Calculations on gaseous Cu(C7H10F6NO)2 (C7H10F6NO has SMILES CNC(C)CC([O-])(C(F)(F)F)C(F)(F)F) (from the crystal with space group P2/c, 2 formula units per primitive cell) with r²SCAN on an unrelaxed geometry taken from a crystal yield an energy of the S = 3/2 state relative to the S = 1/2 state of 490 kJ/mol.

Calculations on gaseous Cu(C13H17N2)2 (C13H17N2 has SMILES CCN=C(C)C=C([N-]C)c1ccccc1) (from the crystal with space group P-1, 2 formula units per primitive cell) with r²SCAN on an unrelaxed geometry taken from a crystal yield an energy of the S = 3/2 state relative to the S = 1/2 state of 228 kJ/mol.

With r²SCAN on an unrelaxed geometry taken from a crystal, we obtain for gaseous Cu(C7H10F6NO2)2 (C7H10F6NO2 has SMILES COCCNCC([O-])(C(F)(F)F)C(F)(F)F) (from the crystal with space group P-1, 3 formula units per primitive cell) an energy of the S = 3/2 state relative to the S = 1/2 state of 490 kJ/mol.

With r²SCAN on an unrelaxed geometry taken from a crystal, we obtain for gaseous Hf(C5H5)3 (from the crystal with space group P63/m, 2 formula units per primitive cell) an energy of the S = 3/2 state relative to the S = 1/2 state of 367 kJ/mol.